Computed values

| crystal | space group | system | method | remark | result | experiment |
|---|---|---|---|---|---|---|
| WMoSe3Te | P3m1 | Bi substituting for W, 1 in 4 | rev-vdW-DF2 | - | lattice constant a 3.410 Å; lattice constant c 13.49 Å; mean distance from the doped site to its 6 nearest neighbours 2.921 Å; change in volume per atom 4.518 % | - |
| NiO | R-3m, #166 | neutral interstitial O (O_i), 28-atom host supercell | DFT (PBE) | - | largest spin moment on one atom 1.316 μB | - |
| LiSbTiSnO6 | R3, #146 | - | LDA+U | - | hole mass (harmonic mean over directions) 1.192 m_e | - |
| quasi-skutterudite Ca3Rh4Sn13 | - | substitutional Al impurity at the Sn site (Al_Sn) (12-fold site), 1/26 substitution | DFT (PBEsol) | doubtful: it includes the strain energy of another functional's geometry | substitution energy 0.36 eV | - |
| GaAl5P6 | Cm, #8 | substitutional Se impurity at the P site (Se_P) (site 2 of 6), 1/18 substitution | DFT (PBE) | - | lattice constant a 14.44 Å; lattice constant b 3.885 Å; lattice constant c 9.308 Å; mean distance from the doped site to its 4 nearest neighbours 2.547 Å; change in volume per atom 0.741 % | - |
| LiCdPtSn | F-43m | neutral Pt vacancy, 32-atom cell, from the pure elements | DFT-LDA | doubtful: it includes the strain energy of another functional's geometry | formation energy 2.02 eV | - |
| rock-salt BaSe | Fm-3m | (001) surface, 6.6 Å film | HSE06+D3(BJ) | - | calculated smallest direct gap 2.939 eV | bulk BaSe (NaCl structure, Fm-3m): smallest direct gap = 3.66 eV (2 K, at X) |
| 6H-GeC | P6_3mc, #186 | substitutional B impurity at the Ge site (B_Ge) (site 3 of 3), 1/18 substitution | DFT (PBE) | - | lattice constant a 3.233 Å; lattice constant c 15.88 Å; mean distance from the doped site to its 4 nearest neighbours 1.760 Å; change in volume per atom -2.675 % | - |
| L10 NiZn | P4/mmm, #123 | neutral Zn-site vacancy (V_Zn), +3% biaxial strain in the (001) plane, 32-atom supercell | DFT (PBE) | - | mean outward shift of the defect site's first shell of neighbours -0.033 Å; largest shift of a host atom 0.039 Å | - |
| θ-Al2Cu | I4/mcm, #140 | (100) surface plane, 9.1 Å thick | PBEsol+D3(BJ) | - | work function 4.14 eV | - |
| Cu2Zn | I4/mmm, #139 | - | DFT (PBEsol) | - | lattice constant a 2.623 Å; lattice constant c 10.40 Å | - |
| Li2PdIn | F-43m | (110) surface, 8.9 Å film | DFT (PBEsol) | - | surface energy 0.99 J/m2 | - |